| Compound | Space group | System | Functional | Remark | Result |
|---|---|---|---|---|---|
| wurtzite GaN with Gd on 16.7% of the cation sites | - | (0001) film at -2% biaxial strain, one quasi-random Ga40Gd8N48 cell, single domain | DFT-PBEsol | not checked against measurements | second-order elastic constant C11 288 GPa; second-order elastic constant C12 144 GPa; second-order elastic constant C13 116 GPa; second-order elastic constant C33 304 GPa; second-order elastic constant C44 62 GPa |
| TiO2 (anatase, 8 f.u.) with La on 2 of the Ti sites and 2 H in interstitial positions | - | lowest arrangement found, stress-free, space group P-1 | HSE06 on r2SCAN+rVV10 geometries | not checked against measurements; the anatase cell is partly reconstructed | calculated bandgap 4.17 eV |
| alpha-quartz SiO2 | P3221 | B on Si's site next to a vacancy of O, charge +1, C1 symmetry, local vibrational mode: the 3rd highest of 4, in a phonon gap | PBEsol at r2SCAN's lattice | its lab check passed, but had no case like this | ν_harm 910 cm⁻¹ |
| Ti2N | P4_2/mnm | silicon diffusing by the vacancy mechanism, on Ti's site, paired with a vacancy of Ti | RPBE on r2SCAN geometries | the same calculation in r2SCAN missed its lab check | activation energy for diffusion with a frozen-in vacancy concentration 1.62 eV |
| thermal ALD of WSi2 on Si-terminated tetragonal WSi2(112) using WCl6 and then SiH3N(CH3)2 | - | doses: 10 Pa for 2 s then 100 Pa for 10 s, with 5 s purges | a mean-field microkinetic model on rev-vdW-DF2 (worse than guessing on published processes) | this model missed its lab check; some by-products' volatility is assumed; whether it grows is reversed if a metal atom can join or leave the film with one halogen; saturation is unsure, as dense layers rebuild the surface; rests on which adsorbates are assumed to crowd each other; the precursor may go on decomposing, so the real window may end far lower; the film may be impure; by-products leave only because the model's crowding weakens their binding; a dose's limit may be the assumed depth at some temperatures | lowest deposition temperature within the ALD window, scanned from 50 to 400 °C 250 °C; maximum ALD window temperature in a 50–400 °C scan 350 °C |
| (Li, In)-codoped w-ZnO with Li on 25% and In on 25% of cation sites | - | stress-free, one quasi-random Zn24Li12In12O48 cell, single domain | DFT (LDA) | the same calculation in r2SCAN+rVV10 missed its lab check; the gap is narrow, which makes responses unsure | d33 44.3 pm/V; d31 -18.3 pm/V; d15 -15.4 pm/V; effective piezoelectric coefficient d33,f of a clamped film along c 16.52 pm/V |
| isolated helium atom on freestanding graphene with a one-ring, six-atom nanopore whose 6 rim carbons are replaced by oxygen | - | - | rev-vdW-DF2 on r2SCAN+rVV10 geometries | r2SCAN+rVV10 missed its lab check on the few such cases measured | energy of physisorption (negative if energetically favourable) -0.026 eV |
| cubic Y2O3 | Ia-3 | oxygen divacancy, charge -1, spin 1/2, about C2 symmetry, nucleus: Y with 5 O at 2.28 to 2.31 Å, 3.96 Å from the atom with the most spin, mean of 2 alike | PBEsol on HSE06 geometries | - | local spin population from Voronoi analysis 0.106 electrons |